We ran r²SCAN on ZnSb$_2$ [#14] (temperature: 300) and found that its lattice contribution to the c-axis thermal conductivity at room temperature from Boltzmann transport theory at the r2SCAN level is 8.56 W m-1 K-1.

When CdSb$_2$ [#98] (temperature: 300) is calculated with r2SCAN+rVV10, the lattice contribution to the c-axis thermal conductivity at room temperature from Boltzmann transport theory at the r2SCAN level is 2.52 W m-1 K-1.